Relaxed structures from a DFT study of N in place of O at the 180° domain wall on (21-30) in wurtzite ZnO

They can include metastable forms and reference structures, such as a clean host or a free molecule. Learned potentials proposed many of the starting structures, and made any amorphous part.

The defect with the wall at one place (NO107Zn108, charge -1), relaxed in r2SCAN+rVV10:
216
Lattice="10.3901 0 0 0 8.5351 0 -0.0003 3.0373 28.6637" pbc="T T T"
O 2.884 0.245 0.395
O 8.074 0.246 0.389
Zn 4.913 0.264 0.393
Zn 10.104 0.265 0.396
O 0.284 2.072 0.767
Zn 2.313 2.05 0.758
O 5.478 2.074 0.759
Zn 7.508 2.055 0.75
O 2.878 5.74 1.466
Zn 4.905 5.75 1.473
O 8.068 5.74 1.462
Zn 10.095 5.751 1.478
O 0.298 7.575 1.804
Zn 2.272 7.561 1.779
O 5.494 7.574 1.802
Zn 7.468 7.562 1.776
O 2.893 2.689 2.511
Zn 4.865 2.693 2.495
O 8.086 2.688 2.507
Zn 10.058 2.694 2.5
Zn 2.267 4.517 2.844
Zn 7.461 4.517 2.843
O 0.294 4.518 2.866
O 5.489 4.518 2.864
O 2.885 8.177 3.555
Zn 4.855 8.185 3.557
O 8.08 8.177 3.554
Zn 10.05 8.186 3.558
O 0.288 1.475 3.918
Zn 2.259 1.466 3.91
O 5.483 1.475 3.916
Zn 7.454 1.467 3.909
O 2.885 5.126 4.613
Zn 4.855 5.13 4.619
O 8.079 5.125 4.613
Zn 10.049 5.131 4.62
O 0.286 6.96 4.963
Zn 2.259 6.955 4.956
O 5.481 6.96 4.962
Zn 7.454 6.956 4.957
O 2.885 2.077 5.672
Zn 4.857 2.081 5.676
O 8.078 2.076 5.672
Zn 10.051 2.082 5.677
O 0.287 3.911 6.021
Zn 2.257 3.906 6.014
O 5.482 3.911 6.021
Zn 7.451 3.906 6.015
O 2.885 7.56 6.718
Zn 4.856 7.569 6.724
O 8.08 7.56 6.719
Zn 10.051 7.569 6.724
O 0.288 0.859 7.077
Zn 2.258 0.851 7.073
O 5.483 0.859 7.079
Zn 7.453 0.851 7.076
O 2.892 4.518 7.769
Zn 4.864 4.519 7.79
O 8.086 4.518 7.771
Zn 10.058 4.52 7.788
O 0.294 6.348 8.126
Zn 2.266 6.342 8.136
O 5.49 6.347 8.126
Zn 7.461 6.343 8.139
O 2.898 1.462 8.828
O 8.09 1.462 8.832
Zn 4.872 1.474 8.855
Zn 10.064 1.476 8.851
O 0.279 3.296 9.166
Zn 2.305 3.285 9.156
O 5.474 3.296 9.171
Zn 7.501 3.287 9.162
O 2.882 6.96 9.872
Zn 4.912 6.983 9.881
O 8.073 6.96 9.878
Zn 10.103 6.982 9.88
O 0.285 8.79 10.233
Zn 2.313 8.77 10.232
O 5.48 8.79 10.242
Zn 7.51 8.773 10.242
Zn 0.324 3.916 11.037
O 2.353 3.897 11.012
Zn 5.521 3.914 11.043
O 7.548 3.898 11.019
Zn 2.921 5.705 11.393
O 4.949 5.726 11.38
Zn 8.117 5.707 11.402
O 10.144 5.726 11.377
Zn 0.327 9.403 12.11
O 2.353 9.393 12.081
Zn 5.524 9.399 12.12
O 7.547 9.393 12.093
Zn 2.952 2.679 12.422
O 4.926 2.688 12.425
Zn 8.147 2.68 12.432
O 10.12 2.69 12.417
Zn 0.353 6.344 13.14
O 2.325 6.34 13.123
Zn 5.55 6.341 13.142
O 7.52 6.34 13.133
Zn 2.95 8.167 13.482
O 4.922 8.166 13.485
Zn 8.143 8.169 13.502
O 10.113 8.168 13.466
Zn 0.351 3.305 14.199
O 2.322 3.294 14.172
Zn 5.546 3.297 14.207
O 7.515 3.295 14.182
O 4.913 5.122 14.535
O 10.11 5.127 14.532
Zn 2.94 5.12 14.553
Zn 8.141 5.122 14.567
Zn 0.341 8.78 15.248
O 2.312 8.778 15.222
O 7.505 8.775 15.246
Zn 5.538 8.772 15.269
Zn 2.935 2.068 15.594
O 4.908 2.069 15.587
Zn 8.127 2.072 15.612
O 10.098 2.071 15.563
Zn 0.31 5.735 16.332
O 2.289 5.727 16.286
Zn 5.53 5.727 16.317
O 7.498 5.729 16.305
O 4.883 7.55 16.64
O 10.087 7.57 16.614
Zn 2.909 7.557 16.654
Zn 8.122 7.563 16.694
O 2.296 2.673 17.335
Zn 0.321 2.665 17.352
Zn 5.519 2.676 17.371
O 7.487 2.676 17.356
Zn 2.903 4.505 17.706
O 4.877 4.502 17.693
Zn 8.115 4.511 17.744
O 10.08 4.476 17.683
O 2.301 8.179 18.389
Zn 5.465 8.153 18.432
O 7.42 8.165 18.411
Zn 0.289 8.109 18.464
O 10.075 9.996 18.736
Zn 2.897 9.997 18.768
O 4.872 10.002 18.768
Zn 8.108 9.967 18.768
O 2.299 5.078 19.463
Zn 5.462 5.119 19.475
O 7.417 5.103 19.471
Zn 0.286 5.15 19.483
Zn 2.822 6.94 19.827
O 4.816 6.939 19.826
Zn 8.161 6.939 19.826
N 10.074 6.926 19.826
Zn 0.292 10.55 20.519
O 2.273 10.586 20.533
Zn 5.513 10.597 20.527
O 7.482 10.594 20.53
O 10.079 3.841 20.88
Zn 2.893 3.881 20.879
O 4.869 3.883 20.891
Zn 8.114 3.902 20.852
Zn 0.29 7.52 21.53
Zn 5.467 7.546 21.571
O 2.302 7.557 21.624
O 7.422 7.555 21.596
Zn 2.903 9.381 21.94
O 4.878 9.389 21.947
Zn 8.115 9.358 21.922
O 10.081 9.378 21.982
Zn 0.302 4.51 22.608
O 2.283 4.499 22.65
Zn 5.524 4.504 22.626
O 7.494 4.508 22.635
Zn 2.909 6.325 22.997
O 4.883 6.321 23.01
Zn 8.124 6.348 22.96
O 10.088 6.326 23.04
Zn 0.33 9.998 23.702
O 2.306 9.998 23.723
Zn 5.529 9.991 23.688
O 7.499 9.995 23.704
Zn 2.934 3.292 24.036
Zn 8.135 3.289 24.02
O 4.906 3.288 24.056
O 10.102 3.295 24.062
Zn 5.54 6.945 24.736
O 2.314 6.944 24.779
O 7.508 6.944 24.756
Zn 0.341 6.951 24.754
Zn 2.946 8.768 25.097
O 4.917 8.772 25.118
Zn 8.141 8.77 25.086
O 10.11 8.777 25.134
Zn 0.347 3.907 25.801
O 2.321 3.905 25.816
Zn 5.545 3.899 25.799
O 7.516 3.902 25.804
Zn 8.146 5.728 26.149
Zn 2.952 5.725 26.167
O 4.923 5.726 26.171
O 10.115 5.728 26.187
Zn 0.354 9.394 26.878
O 2.328 9.384 26.878
Zn 5.549 9.391 26.867
O 7.522 9.385 26.871
Zn 2.924 11.207 27.18
O 4.949 11.213 27.207
Zn 8.121 11.209 27.172
O 10.145 11.217 27.211
O 2.352 6.346 27.926
O 7.546 6.347 27.914
Zn 0.323 6.366 27.91
Zn 5.52 6.366 27.899
Zn 2.922 8.158 28.258
O 4.95 8.174 28.281
Zn 8.118 8.158 28.252
O 10.145 8.175 28.288

The defect with the wall at one place (NO107Zn108, charge -1), relaxed in r2SCAN+rVV10:
216
Lattice="10.3901 0 0 0 8.5351 0 -0.0003 3.0373 28.6637" pbc="T T T"
O 2.84 0.245 0.387
O 8.034 0.244 0.38
Zn 4.867 0.261 0.411
Zn 10.063 0.262 0.404
O 0.244 2.072 0.745
O 5.438 2.072 0.748
Zn 2.27 2.053 0.77
Zn 7.466 2.051 0.76
O 8.034 5.74 1.448
O 2.84 5.74 1.46
Zn 4.863 5.745 1.488
Zn 10.06 5.749 1.477
O 0.267 7.572 1.785
Zn 2.24 7.562 1.8
O 5.462 7.569 1.792
Zn 7.435 7.561 1.789
O 2.867 2.687 2.501
Zn 4.837 2.688 2.509
O 8.062 2.686 2.49
Zn 10.035 2.69 2.508
O 0.274 4.514 2.833
Zn 7.437 4.514 2.849
Zn 2.244 4.516 2.87
O 5.465 4.512 2.852
O 8.065 8.175 3.539
O 2.872 8.178 3.55
Zn 4.841 8.179 3.574
Zn 10.036 8.187 3.567
O 0.277 1.473 3.899
Zn 2.246 1.469 3.934
O 5.474 1.469 3.902
Zn 7.447 1.467 3.921
O 2.882 5.122 4.614
Zn 4.849 5.119 4.636
O 8.074 5.125 4.589
Zn 10.046 5.127 4.615
O 0.289 6.953 4.931
Zn 7.452 6.95 4.962
Zn 2.26 6.954 4.979
O 5.478 6.951 4.955
O 2.888 2.076 5.673
Zn 4.857 2.075 5.684
O 8.098 2.074 5.654
Zn 10.077 2.082 5.7
O 0.3 3.917 5.981
O 5.504 3.897 6.008
Zn 7.478 3.904 6.022
Zn 2.265 3.91 6.062
Zn 10.066 7.547 6.719
O 2.899 7.559 6.723
Zn 4.867 7.558 6.738
O 8.091 7.555 6.702
O 0.306 0.823 7.051
O 5.509 0.849 7.06
Zn 2.271 0.859 7.111
Zn 7.484 0.852 7.074
O 2.967 4.513 7.779
Zn 4.922 4.501 7.8
O 8.085 4.527 7.756
Zn 10.097 4.457 7.83
O 0.311 6.344 8.104
Zn 2.278 6.315 8.136
O 5.514 6.349 8.135
Zn 7.489 6.345 8.136
O 8.087 1.426 8.83
O 2.969 1.451 8.838
Zn 4.925 1.467 8.842
Zn 10.101 1.499 8.85
N 0.313 3.274 9.193
Zn 2.226 3.286 9.194
O 5.57 3.286 9.193
Zn 7.565 3.288 9.194
O 2.904 6.942 9.897
Zn 4.873 6.944 9.895
O 8.113 6.934 9.9
Zn 10.094 6.898 9.886
O 0.307 8.725 10.247
Zn 2.273 8.785 10.22
Zn 7.494 8.764 10.246
O 5.517 8.765 10.258
Zn 4.919 3.893 10.938
Zn 10.097 3.868 10.896
O 2.964 3.902 10.965
O 8.085 3.905 10.991
O 0.305 5.727 11.348
Zn 2.271 5.705 11.29
O 5.509 5.737 11.314
Zn 7.484 5.729 11.307
O 2.893 9.39 12.002
Zn 4.863 9.386 11.993
O 8.104 9.382 12.017
Zn 10.084 9.393 11.975
Zn 2.263 2.695 12.328
O 0.298 2.675 12.406
O 5.504 2.668 12.377
Zn 7.478 2.673 12.363
O 2.888 6.341 13.072
Zn 4.858 6.338 13.055
O 8.081 6.346 13.09
Zn 10.056 6.345 13.07
O 0.285 8.178 13.429
Zn 2.252 8.171 13.387
O 5.48 8.169 13.423
Zn 7.452 8.174 13.403
O 2.878 3.29 14.124
Zn 4.847 3.292 14.103
O 8.073 3.291 14.147
Zn 10.046 3.298 14.121
O 0.277 5.124 14.501
Zn 2.246 5.117 14.453
O 5.47 5.119 14.485
Zn 7.441 5.116 14.464
O 2.87 8.784 15.171
Zn 4.842 8.781 15.166
O 8.066 8.786 15.183
Zn 10.04 8.788 15.168
Zn 2.242 2.074 15.517
O 5.464 2.073 15.538
Zn 7.435 2.072 15.534
O 0.273 2.075 15.554
O 2.865 5.731 16.238
Zn 4.838 5.737 16.234
O 8.059 5.73 16.246
Zn 10.033 5.741 16.245
Zn 2.266 7.555 16.539
Zn 7.463 7.554 16.547
O 0.242 7.564 16.578
O 5.438 7.56 16.574
O 2.841 2.693 17.282
Zn 4.867 2.713 17.266
O 8.035 2.692 17.293
Zn 10.064 2.713 17.277
Zn 2.269 4.505 17.619
O 5.437 4.521 17.648
Zn 7.464 4.504 17.625
O 0.242 4.521 17.655
Zn 0.282 8.183 18.427
O 2.312 8.164 18.42
Zn 5.473 8.182 18.424
O 7.503 8.163 18.425
Zn 2.878 9.973 18.781
O 4.908 9.993 18.789
Zn 8.073 9.969 18.789
O 10.102 9.991 18.797
Zn 0.291 5.134 19.509
O 2.318 5.123 19.493
Zn 5.482 5.133 19.504
O 7.509 5.123 19.497
Zn 2.918 6.946 19.807
Zn 8.113 6.944 19.809
O 4.892 6.958 19.833
O 10.088 6.958 19.834
Zn 0.328 10.612 20.53
O 2.3 10.607 20.538
Zn 5.521 10.611 20.526
O 7.493 10.607 20.542
Zn 2.925 3.9 20.874
O 4.897 3.901 20.894
Zn 8.12 3.9 20.875
O 10.092 3.901 20.896
Zn 0.336 7.569 21.589
O 2.306 7.56 21.585
Zn 5.531 7.568 21.588
O 7.501 7.56 21.586
Zn 2.933 9.385 21.94
O 4.904 9.393 21.947
Zn 8.127 9.385 21.941
O 10.099 9.393 21.948
O 2.307 4.509 22.644
Zn 5.532 4.513 22.65
O 7.502 4.509 22.644
Zn 0.337 4.514 22.651
Zn 2.932 6.339 22.988
O 4.905 6.343 22.993
Zn 8.127 6.339 22.987
O 10.1 6.343 22.993
Zn 0.335 10 23.708
O 2.308 9.995 23.703
Zn 5.529 9.999 23.707
O 7.501 9.995 23.702
Zn 2.935 3.29 24.046
Zn 8.129 3.289 24.045
O 4.904 3.294 24.052
O 10.099 3.294 24.052
O 2.306 6.944 24.75
O 7.501 6.944 24.749
Zn 0.335 6.953 24.754
Zn 5.53 6.952 24.755
Zn 2.933 8.77 25.107
O 4.903 8.777 25.11
Zn 8.128 8.769 25.105
O 10.098 8.777 25.108
Zn 0.328 3.904 25.819
O 2.3 3.902 25.802
Zn 5.521 3.903 25.821
O 7.494 3.902 25.8
Zn 2.925 5.727 26.17
O 4.896 5.731 26.157
Zn 8.12 5.726 26.167
O 10.092 5.731 26.157
Zn 0.322 9.394 26.882
O 2.296 9.381 26.863
Zn 5.513 9.393 26.886
O 7.488 9.381 26.859
Zn 2.885 11.206 27.193
O 4.912 11.215 27.202
Zn 8.081 11.204 27.187
O 10.107 11.214 27.198
O 2.313 6.344 27.909
O 7.504 6.344 27.903
Zn 0.283 6.366 27.911
Zn 5.474 6.366 27.912
Zn 2.876 8.156 28.273
O 4.906 8.174 28.273
Zn 8.072 8.154 28.263
O 10.101 8.173 28.264

The defect with the wall at one place (NO107Zn108, charge -1), relaxed in r2SCAN+rVV10:
216
Lattice="10.3901 0 0 0 8.5351 0 -0.0003 3.0373 28.6637" pbc="T T T"
O 2.869 0.245 0.386
O 8.061 0.245 0.385
Zn 4.898 0.266 0.4
Zn 10.09 0.267 0.401
O 0.269 2.078 0.754
Zn 2.298 2.052 0.758
O 5.464 2.078 0.754
Zn 7.492 2.053 0.758
O 2.861 5.739 1.457
O 8.055 5.739 1.457
Zn 4.888 5.751 1.479
Zn 10.081 5.752 1.478
O 0.286 7.575 1.795
Zn 2.26 7.562 1.781
O 5.481 7.575 1.797
Zn 7.455 7.562 1.783
O 2.88 2.689 2.501
Zn 4.852 2.695 2.502
O 8.074 2.689 2.502
Zn 10.046 2.696 2.5
Zn 2.254 4.517 2.848
Zn 7.449 4.518 2.85
O 0.282 4.52 2.856
O 5.477 4.519 2.859
O 2.874 8.178 3.545
O 8.068 8.177 3.548
Zn 4.845 8.185 3.564
Zn 10.038 8.187 3.56
O 0.277 1.477 3.906
Zn 2.248 1.467 3.914
O 5.472 1.476 3.91
Zn 7.443 1.468 3.917
O 2.874 5.126 4.606
Zn 4.844 5.13 4.626
O 8.068 5.125 4.609
Zn 10.039 5.132 4.623
O 0.277 6.961 4.949
Zn 2.249 6.956 4.958
O 5.472 6.96 4.957
Zn 7.444 6.956 4.963
O 2.876 2.076 5.663
Zn 4.848 2.08 5.683
O 8.069 2.077 5.668
Zn 10.042 2.083 5.677
O 0.279 3.911 6.012
Zn 2.249 3.905 6.019
O 5.473 3.91 6.017
Zn 7.442 3.907 6.024
O 2.879 7.563 6.707
Zn 4.849 7.568 6.731
O 8.07 7.562 6.715
Zn 10.041 7.574 6.72
O 0.281 0.861 7.067
Zn 2.251 0.852 7.08
O 5.476 0.858 7.075
Zn 7.445 0.853 7.087
O 2.885 4.513 7.766
Zn 4.858 4.514 7.8
O 8.078 4.518 7.77
Zn 10.051 4.518 7.792
O 0.287 6.346 8.101
Zn 2.257 6.34 8.131
O 5.483 6.343 8.12
Zn 7.455 6.344 8.148
O 2.893 1.466 8.823
O 8.081 1.462 8.835
Zn 4.867 1.474 8.863
Zn 10.056 1.476 8.854
O 0.265 3.296 9.164
Zn 2.287 3.286 9.164
O 5.475 3.292 9.17
Zn 7.504 3.292 9.18
O 2.877 6.958 9.856
Zn 4.905 6.973 9.886
O 8.059 6.963 9.878
Zn 10.093 6.977 9.865
O 0.285 8.78 10.209
Zn 2.309 8.765 10.23
O 5.467 8.783 10.239
Zn 7.5 8.773 10.255
O 2.324 3.894 11.012
O 7.537 3.9 11.031
Zn 0.292 3.909 11.059
Zn 5.514 3.909 11.052
O 10.136 5.732 11.344
Zn 2.886 5.705 11.387
O 4.915 5.711 11.372
Zn 8.117 5.712 11.427
Zn 0.308 9.373 12.099
O 2.337 9.382 12.076
Zn 5.502 9.389 12.125
O 7.519 9.39 12.102
O 10.095 2.646 12.4
Zn 2.918 2.672 12.418
O 4.893 2.676 12.414
Zn 8.129 2.68 12.456
O 2.316 6.35 13.11
Zn 5.484 6.324 13.146
O 7.438 6.338 13.128
Zn 0.306 6.278 13.18
Zn 8.123 8.137 13.487
Zn 2.911 8.165 13.489
O 4.886 8.166 13.497
O 10.089 8.161 13.462
O 2.314 3.249 14.181
Zn 0.304 3.322 14.205
Zn 5.478 3.294 14.201
O 7.431 3.276 14.19
Zn 2.837 5.108 14.547
O 4.83 5.112 14.544
Zn 8.174 5.107 14.547
N 10.085 5.096 14.544
Zn 0.305 8.72 15.244
O 2.284 8.755 15.255
Zn 5.527 8.767 15.255
O 7.494 8.764 15.252
O 10.088 2.012 15.598
Zn 2.901 2.051 15.598
O 4.878 2.053 15.61
Zn 8.122 2.072 15.571
Zn 0.298 5.69 16.249
O 2.309 5.726 16.342
Zn 5.474 5.716 16.291
O 7.428 5.725 16.314
Zn 8.121 7.527 16.643
O 10.087 7.546 16.7
Zn 2.909 7.55 16.662
O 4.883 7.558 16.667
Zn 0.305 2.679 17.328
Zn 5.527 2.673 17.347
O 2.286 2.668 17.37
O 7.497 2.677 17.355
Zn 2.91 4.495 17.715
O 4.885 4.49 17.727
Zn 8.125 4.517 17.678
O 10.09 4.496 17.758
Zn 0.331 8.168 18.42
O 2.305 8.169 18.44
Zn 5.53 8.162 18.405
O 7.499 8.166 18.421
Zn 8.131 9.995 18.746
Zn 2.93 9.998 18.763
O 4.904 9.991 18.777
O 10.1 9.999 18.783
Zn 0.336 5.12 19.474
O 2.31 5.117 19.496
Zn 5.535 5.114 19.456
O 7.505 5.117 19.473
Zn 2.939 6.944 19.82
O 4.912 6.943 19.834
Zn 8.134 6.945 19.809
O 10.104 6.949 19.851
Zn 0.343 10.611 20.52
O 2.318 10.606 20.543
Zn 5.542 10.604 20.517
O 7.513 10.604 20.529
Zn 2.947 3.898 20.878
O 4.919 3.897 20.889
Zn 8.141 3.899 20.86
O 10.11 3.9 20.905
Zn 0.351 7.563 21.586
O 2.324 7.558 21.598
Zn 5.546 7.558 21.575
O 7.518 7.558 21.589
Zn 2.95 9.386 21.931
O 4.923 9.387 21.945
Zn 8.146 9.387 21.923
O 10.118 9.392 21.95
Zn 0.355 4.514 22.641
Zn 5.552 4.511 22.631
O 7.523 4.51 22.64
O 2.328 4.511 22.652
Zn 2.955 6.338 22.989
O 4.927 6.339 22.999
Zn 8.149 6.338 22.982
O 10.121 6.342 23.007
Zn 0.357 10.001 23.698
O 2.33 9.995 23.706
Zn 5.553 9.997 23.694
O 7.526 9.995 23.7
Zn 2.96 3.288 24.039
Zn 8.153 3.29 24.031
O 4.93 3.293 24.052
O 10.123 3.294 24.059
Zn 5.556 6.953 24.747
O 2.332 6.946 24.759
O 7.527 6.945 24.754
Zn 0.361 6.955 24.752
Zn 2.96 8.772 25.098
O 4.931 8.779 25.113
Zn 8.155 8.772 25.094
O 10.125 8.78 25.115
Zn 0.356 3.905 25.813
O 2.328 3.903 25.806
Zn 5.551 3.904 25.808
O 7.523 3.903 25.8
Zn 2.955 5.726 26.164
O 4.927 5.731 26.162
Zn 8.149 5.726 26.161
O 10.12 5.732 26.166
Zn 0.35 9.396 26.878
O 2.325 9.383 26.866
Zn 5.546 9.395 26.876
O 7.52 9.383 26.863
Zn 2.92 11.206 27.182
O 4.946 11.218 27.204
Zn 8.114 11.207 27.18
O 10.139 11.218 27.206
O 2.343 6.345 27.911
O 7.538 6.344 27.91
Zn 0.314 6.37 27.907
Zn 5.509 6.369 27.905
Zn 2.911 8.156 28.259
O 4.94 8.178 28.275
Zn 8.105 8.157 28.258
O 10.133 8.178 28.276

The defect with the wall at one place (NO107Zn108, charge -1), relaxed in r2SCAN+rVV10:
216
Lattice="10.3901 0 0 0 8.5351 0 -0.0003 3.0373 28.6637" pbc="T T T"
O 2.866 0.245 0.387
O 8.059 0.245 0.387
Zn 4.895 0.267 0.401
Zn 10.088 0.268 0.402
O 0.266 2.079 0.752
Zn 2.295 2.052 0.754
O 5.461 2.079 0.751
Zn 7.489 2.054 0.756
O 2.857 5.739 1.457
O 8.051 5.739 1.458
Zn 4.884 5.751 1.48
Zn 10.077 5.752 1.48
O 0.281 7.576 1.796
Zn 2.256 7.561 1.781
O 5.477 7.575 1.797
Zn 7.451 7.562 1.784
O 2.875 2.691 2.497
Zn 4.846 2.697 2.497
O 8.068 2.691 2.5
Zn 10.04 2.699 2.496
Zn 2.248 4.518 2.849
O 0.276 4.521 2.86
O 5.472 4.52 2.86
Zn 7.444 4.519 2.853
O 2.868 8.177 3.546
Zn 4.838 8.184 3.563
O 8.062 8.177 3.55
Zn 10.032 8.186 3.561
O 0.27 1.477 3.901
Zn 2.241 1.467 3.906
O 5.465 1.476 3.903
Zn 7.435 1.468 3.911
O 2.867 5.126 4.607
Zn 4.837 5.131 4.626
O 8.061 5.127 4.613
Zn 10.031 5.133 4.626
O 0.269 6.962 4.953
Zn 2.242 6.957 4.959
O 5.465 6.96 4.957
Zn 7.437 6.957 4.967
O 2.867 2.079 5.655
Zn 4.839 2.081 5.673
O 8.06 2.079 5.661
Zn 10.032 2.084 5.668
O 0.269 3.909 6.015
Zn 2.241 3.906 6.022
O 5.464 3.908 6.017
Zn 7.436 3.907 6.03
O 2.869 7.563 6.71
Zn 4.841 7.566 6.734
O 8.061 7.564 6.721
Zn 10.035 7.572 6.728
O 0.271 0.865 7.059
Zn 2.242 0.857 7.069
O 5.466 0.86 7.065
Zn 7.436 0.859 7.08
O 2.871 4.51 7.768
Zn 4.842 4.517 7.791
O 8.064 4.511 7.778
Zn 10.035 4.518 7.79
O 0.271 6.345 8.108
Zn 2.24 6.337 8.125
O 5.473 6.343 8.12
Zn 7.443 6.34 8.144
O 2.882 1.471 8.81
Zn 4.854 1.467 8.849
O 8.07 1.47 8.826
Zn 10.044 1.475 8.842
O 0.273 3.299 9.182
Zn 2.243 3.291 9.195
O 5.482 3.293 9.177
Zn 7.456 3.299 9.219
O 2.893 6.949 9.86
O 8.069 6.942 9.898
Zn 4.863 6.958 9.908
Zn 10.046 6.952 9.901
O 0.271 8.771 10.19
Zn 2.294 8.766 10.203
O 5.465 8.779 10.22
Zn 7.495 8.774 10.231
O 2.862 3.905 10.921
Zn 4.888 3.919 10.938
O 8.06 3.922 10.948
Zn 10.098 3.936 10.966
O 0.297 5.745 11.255
Zn 2.309 5.727 11.283
O 5.439 5.73 11.288
Zn 7.475 5.726 11.33
Zn 0.301 9.372 12.076
O 2.333 9.373 12.053
Zn 5.505 9.389 12.104
O 7.526 9.381 12.083
Zn 2.884 2.649 12.443
O 10.123 2.635 12.414
O 4.914 2.661 12.429
Zn 8.106 2.659 12.48
O 2.375 6.343 13.121
Zn 0.297 6.276 13.192
Zn 5.431 6.329 13.181
O 7.432 6.348 13.17
O 10.099 8.155 13.448
Zn 8.131 8.132 13.478
Zn 2.912 8.166 13.477
O 4.887 8.178 13.489
O 2.315 3.244 14.187
Zn 0.304 3.32 14.196
Zn 5.485 3.288 14.193
O 7.439 3.278 14.193
Zn 8.181 5.116 14.538
N 10.092 5.093 14.543
Zn 2.839 5.102 14.551
O 4.832 5.099 14.557
Zn 0.31 8.723 15.235
O 2.289 8.756 15.248
Zn 5.537 8.77 15.248
O 7.504 8.769 15.246
Zn 2.911 2.046 15.605
O 10.095 2.012 15.6
O 4.886 2.053 15.614
Zn 8.131 2.074 15.579
Zn 0.303 5.69 16.25
O 2.314 5.724 16.346
Zn 5.486 5.714 16.298
O 7.439 5.724 16.319
Zn 8.126 7.529 16.638
Zn 2.915 7.55 16.655
O 10.093 7.549 16.694
O 4.89 7.559 16.66
Zn 0.313 2.678 17.33
O 2.293 2.667 17.372
Zn 5.533 2.673 17.351
O 7.503 2.678 17.359
Zn 2.917 4.495 17.719
O 4.891 4.49 17.733
Zn 8.133 4.518 17.683
O 10.098 4.496 17.758
Zn 0.337 8.168 18.415
O 2.312 8.168 18.436
Zn 5.535 8.161 18.402
O 7.504 8.166 18.419
Zn 8.137 9.994 18.749
Zn 2.936 9.996 18.766
O 4.91 9.99 18.78
O 10.107 9.998 18.785
Zn 0.342 5.121 19.475
O 2.316 5.117 19.5
Zn 5.542 5.114 19.461
O 7.511 5.118 19.478
Zn 2.944 6.945 19.819
O 4.917 6.944 19.833
Zn 8.139 6.947 19.808
O 10.11 6.95 19.849
Zn 0.348 10.611 20.522
O 2.323 10.606 20.545
Zn 5.547 10.604 20.52
O 7.518 10.604 20.532
Zn 2.952 3.897 20.882
O 4.924 3.897 20.892
Zn 8.146 3.899 20.864
O 10.116 3.9 20.906
Zn 0.356 7.563 21.585
O 2.329 7.559 21.598
Zn 5.551 7.558 21.575
O 7.522 7.559 21.59
Zn 2.954 9.386 21.934
O 4.927 9.386 21.948
Zn 8.15 9.387 21.926
O 10.122 9.392 21.952
Zn 0.359 4.514 22.643
Zn 5.556 4.511 22.634
O 7.526 4.51 22.643
O 2.331 4.511 22.655
Zn 2.959 6.338 22.989
O 4.931 6.34 22.999
Zn 8.153 6.338 22.982
O 10.124 6.343 23.007
Zn 0.36 10.001 23.7
O 2.333 9.996 23.708
Zn 5.556 9.998 23.696
O 7.529 9.995 23.702
Zn 2.962 3.288 24.041
Zn 8.156 3.29 24.034
O 4.933 3.293 24.054
O 10.126 3.294 24.061
Zn 5.558 6.954 24.747
O 2.334 6.947 24.759
O 7.529 6.946 24.754
Zn 0.363 6.956 24.752
Zn 2.962 8.772 25.1
O 4.932 8.779 25.114
Zn 8.157 8.772 25.096
O 10.127 8.781 25.117
Zn 0.357 3.906 25.815
O 2.329 3.903 25.807
Zn 5.552 3.904 25.81
O 7.524 3.903 25.803
Zn 2.956 5.726 26.163
O 4.927 5.732 26.162
Zn 8.15 5.727 26.161
O 10.121 5.733 26.165
Zn 0.35 9.397 26.88
O 2.325 9.383 26.866
Zn 5.546 9.396 26.878
O 7.52 9.383 26.864
Zn 2.92 11.206 27.183
O 4.946 11.218 27.205
Zn 8.114 11.207 27.181
O 10.139 11.219 27.207
O 2.341 6.346 27.91
O 7.537 6.345 27.909
Zn 0.312 6.372 27.905
Zn 5.508 6.371 27.903
Zn 2.909 8.156 28.26
O 4.938 8.178 28.276
Zn 8.103 8.157 28.26
O 10.132 8.179 28.277
